DFT results

Ta (elemental tantalum) (Im$\bar{3}$m), Ar–vacancy complex, Ar next to 9 Ta / r2SCAN / vibrational energy ħω of Ar in the fixed host (lowest of three modes): 19 meV / vibrational energy ħω of Ar in the fixed host (middle of three modes): 19 meV / vibrational energy ħω of Ar in the fixed host (highest of three modes): 20 meV
WN (tungsten mononitride) (Pm$\bar{3}$m), Ar$_{i}$ defect, most stable site, Ar takes a site of N and pushes that atom out, Ar next to 4 W and 9 N, host N displaced off the lattice sites / r2SCAN / vibrational energy ħω of Ar in the fixed host (lowest of three modes): 11 meV / vibrational energy ħω of Ar in the fixed host (middle of three modes): 44 meV / vibrational energy ħω of Ar in the fixed host (highest of three modes): 48 meV
TiSi$_2$ (titanium disilicide) (Cmcm), Ar$_{i}$ defect, another low site, Ar takes a site of Si and pushes that atom out, Ar next to 2 Ti and 7 Si, host Si displaced off the lattice sites, 0.69 Å from the nearest ideal Si site / r2SCAN / vibrational energy ħω of Ar in the fixed host (lowest of three modes): 26 meV / vibrational energy ħω of Ar in the fixed host (middle of three modes): 27 meV / vibrational energy ħω of Ar in the fixed host (highest of three modes): 46 meV
Ni$_2$Al$_3$ intermetallic (P$\bar{3}$m1), Ar interstitial migration, at the highest saddle for diffusion in three dimensions, Ar next to 4 Al and 3 Ni, host Ni/Al displaced off the lattice sites / r2SCAN / vibrational energy ħω of Ar in the fixed host (lowest of three modes): 19 meV / vibrational energy ħω of Ar in the fixed host (middle of three modes): 23 meV / vibrational energy ħω of Ar in the fixed host (highest of three modes): 26 meV